DFT results

## monoclinic Ni₃Sn₂Sb₂ in #12, (001) face, film thickness 15.4 Å
GGA-PBEsol results
average DOS within approximately ±0.2 eV of the Fermi level: 0.510 states/eV per atom

## Mn3Ge in P63/mmc
GGA-PBEsol results
magnetic moment: 1.10 μB per atom
expt.: Mn3Ge (D0_22, I4/mmm): saturation moment per atom = 0.23 μB (298 K, composition Mn3.4Ge)

## cubic Cd₃HgSe₄ in #215
PET-OMat-S (machine-learned potential) results
elastic Debye temperature θ_D: 169.4 K

## CsKCl2 in P4/mmm
PET-MAD-S 1.6 (machine-learned potential) results
volume per atom: 37.9 Å^3/atom

## post-perovskite CaPtO₃, neutral calcium antisite on the platinum site (CaPt), 30-atom host supercell, chemical potentials taken from the elemental phases
vdW-DF-cx results
remark: doubtful: it includes the strain energy of another functional's geometry
defect formation enthalpy ΔH_f: -3.18 eV

## GaScIn2O6 in R3
DFT-LDA results
remark: doubtful: it includes the strain energy of another functional's geometry
formation energy: -2.43 eV atom⁻¹

## monoclinic KHS in #11, (010) face, film thickness 12.2 Å
HSE results
IP: 5.66 eV

## orthorhombic VCoSi in #62, (100) face, film thickness 8.9 Å
GGA-PBE results
average DOS within approximately ±0.2 eV of the Fermi level: 0.862 states/eV per atom

## trigonal Mg₃ICl₅ in #157
PET-OMAD-S+D3(BJ) (machine-learned potential) results
formation energy: -1.89 eV atom⁻¹

## trigonal TaNb₃S₈ in #164
rVV10 results
average DOS within approximately ±0.4 eV of the Fermi level: 0.544 states/eV per atom
G_VRH: 29.62 GPa
Young's modulus (Voigt–Reuss–Hill average): 73.29 GPa
elastic stiffness coefficient c11: 147.3 GPa
elastic stiffness coefficient c12: 33.44 GPa
elastic stiffness coefficient c13: 14.83 GPa

## orthorhombic WMo in #65, (100) face, film thickness 7.9 Å
vdW-DF-cx results
calculated band gap: 0.00 eV

## tetragonal Nb₂VCN₂ in #139
WC results
average DOS within approximately ±0.4 eV of the Fermi level: 0.554 states/eV per atom